{"formula": "substitutional B at the Si site near the interface between SiO₂ and the polar faces of 4H-SiC", "case": "1.5 Å into the amorphous SiO2 from interface 2, the C face, (000-1), of 4H-SiC against SiO2, at a site bonded to 1 C + 3 O", "xc": "HSE06", "remark": "one site in one model; this method missed its lab check", "defect level (+1/0) above EV of 4H-SiC [eV]": 0.27, "depth of the +1/0 charge transition level below the conduction band edge of 4H-SiC [eV]": 2.87, "defect level (+1/0) above EV of a-SiO₂ [eV]": 2.55, "E_CBM(a-SiO₂) − ε(+1/0) [eV]": 4.92, "defect level (0/-1) above EV of 4H-SiC [eV]": 1.12, "depth of the 0/-1 charge transition level below the conduction band edge of 4H-SiC [eV]": 2.01}
{"formula": "zinc blende SiGe", "case": "vacancy-boron pair (Vac_Si–B_Ge), an ordered alloy, charge +1, C3v symmetry, local vibrational mode: the 3rd highest of 4, in a phonon gap", "xc": "HSE06 at r²SCAN's lattice", "remark": "its lab check passed, but had no case like this", "ω_harm (64-site cell, 1 k-point) [cm⁻¹]": 291}